At the r²SCAN level, B6PAs3Sb2 (P3m1) shows a calculated band-gap energy of 0.63 eV.
According to HLE17, CaAl2As2 (R-3m) has a calculated band-gap energy of 0.95 eV.
At the WC level, AlAuCdTe₃ (Cm) shows a calculated band-gap energy of 0.00 eV.
According to mBEEF, Cd₂Cs₂Po₂S (C2/m) (+3% uniaxial strain along [001], other dimensions held) has a calculated band-gap energy of 1.32 eV.
According to OFR2, AlCu₂S₄Tl (I4̄2m) has a calculated band-gap energy of 0.00 eV.
In the lab, unstrained B (β (rhombohedral), R-3m) shows a band gap of 1.6 eV. According to GGA-PBEsol, alpha-B (R3̄m) (+1.5% uniaxial strain along [11-20]) has a calculated band-gap energy of 1.40 eV.
According to evGW@r2SCAN, Cd₃Mg₃Se₂Te₄ (P3m1) (+1% biaxial strain in the (0001) plane) has a calculated band-gap energy of 2.30 eV.
According to HSE, GaInN₄Sc₂ (R3m) has a calculated band-gap energy of 2.12 eV.
According to HISS, CuHf (P4/nmm) has a calculated band-gap energy of 0.00 eV.
According to HISS, BrCl₂I₃Y₂ (P1) has a calculated band-gap energy of 4.61 eV.
At the HSE level, NPTi₂ (R3m) shows a calculated band-gap energy of 0.00 eV.
Experiment gives MgO (phase not stated) a band gap of 7.8 eV (bulk value, approximate). At the DFT-LDA level, MgO (F-43m) shows a calculated band-gap energy of 3.73 eV.